DFT results

We ran EAM (force field) on TaCu (P-6m2) and found that its second-order elastic constant C11 is 75.18 GPa, its second-order elastic constant C12 is 251.8 GPa, its second-order elastic constant C13 is 53.77 GPa, its second-order elastic constant C33 is 243.6 GPa and its second-order elastic constant C44 is 27.83 GPa. When ordered GeS₀.₂₅Te₀.₇₅ (Pm) (+0.75% (001) biaxial strain) is calculated with HSE06@PBE (remark: doubtful: the k-points may have missed a band edge, or a crossing of bands), the theoretical energy band gap is 0.7 eV. When NbVO4 (I41md) is calculated with PET-OMat-S (machine-learned potential), the volume is 12 Å^3/atom. We ran PBEsol0 on Ga₃AsSb₂ (I-4m2) and found that its theoretical energy band gap is 1.3 eV. When Pb₂SnNb₃O₉ (P4/mmm) is calculated with DFT-PBE, the calculated density is 7.812 g cm⁻³, the mean nearest-neighbour distance is 2.203 Å, the cell length a is 4.076 Å, the c-axis length is 12.23 Å and the average nearest-neighbor distance at the 6-coordinate Nb site is 2.038 Å. We ran DFT (LDA) on a freestanding sheet of GeScSbSe₄ (remark: doubtful) and found that its IP is 6.1 eV. We ran DFT-PBE on Na4ZrCO6 (C2) (+3% biaxial strain in the (010) plane) (remark: doubtful) and found that its mh* (harmonic average over directions) is 6.022 mₑ. When Ni₃Au₃InSn (Pmm2) is calculated with DFT-PBEsol, the volume is 17 Å^3/atom. We ran PBE0+D3(BJ) on Sr₂SnTiO₆ (I4/m) and found that its theoretical energy band gap is 5.5 eV. As measured, PbI2 (P-3m1) has an electronic permittivity of 6.1 (2H, in the basal plane) and a refractive index of 2.7. When 2H-PbI2 (P-3m1) is calculated with PBE+D3(BJ), the lowest optical phonon frequency at Γ (imaginary shown as negative) is 61.24 1/cm, the mean electronic dielectric constant ε∞ is 6.270 and the static refractive index n(0) averaged over directions is 2.504. We ran DFT (LDA) on YSi₂ (P6/mmm) (+3% (0001) biaxial strain) and found that its mean density of states in a window of roughly ±0.2 eV centred on EF is 0.574 states/eV per atom, its strain energy per atom is 19.23 meV per atom and its average in-plane stress (σxx + σyy)/2 (tensile > 0) is 5.501 GPa. When MnFeGe₂ (P6/mmm) (-0.5% (0001) biaxial strain) is calculated with DFT-PBE, the mean density of states in a window of roughly ±0.4 eV centred on EF is 0.822 states/eV per atom, the spin polarization P close to the Fermi level is -14.16 % and the highest spin magnetic moment among all atomic sites is 1.630 μB. We ran RPBE on La₂YAl₃O₉ (Cmmm) (+2% (001) biaxial strain) and found that its theoretical energy band gap is 3.0 eV. When CoFePt₂Ni₄ (Pmmm) is calculated with SevenNet-l3i5 (machine-learned potential), the volume is 12 Å^3/atom. We ran rev-vdW-DF2 on Al3B3N5As (P3m1) (remark: doubtful: the cells may differ in a second way, such as a distortion that only some of them made, so their differences needn't come from the stated change) and found that its mean density of states in a window of roughly ±0.4 eV centred on EF is 0.097 states/eV per atom. When InGa₂Al₂As₅ (I-4m2) (+3% (001) biaxial strain) is calculated with HSE06+D3(BJ), the theoretical energy band gap is 1.1 eV.